{"formula": "In2HfO5", "case": "(001) surface slab, about 11 Å thick (on the ordered crystal's own axes), with Ga for the outermost In", "xc": "r2SCAN", "conduction band minimum below the vacuum level [eV]": 4.37}
{"formula": "Pb2Sn4S3Se3", "sg": "P-3m1", "case": "(10-10) surface, 3.6 Å film", "xc": "r2SCAN+rVV10", "conduction band minimum below the vacuum level [eV]": 3.98}